First-principles data

crystal; case; functional; remark; decimal log of the ratio of uptake rates on Mo(110) and on OH-terminated SiC at 150 °C; decimal log of the ratio of uptake rates on Mo(110) and on OH-terminated SiC at 250 °C; decimal log of the ratio of uptake rates on Mo(110) and on OH-terminated SiC at 350 °C
bare Mo(110) versus 4H-SiC(0001), with one OH on each top Si atom; initial uptake of bis(ethylbenzene)molybdenum with no inhibitor, precursor supplied at 10 Pa; transition-state theory on rev-vdW-DF2//r²SCAN+rVV10 (no better than guessing on published processes); "this method missed its lab check on sticking probabilities; first steps on ideal surfaces, not a film's selectivity; this approach missed its lab check on selectivity; uptake on Mo(110) may be too high; uptake on hydroxylated SiC is rough"; 24.8; 21.0; 18.4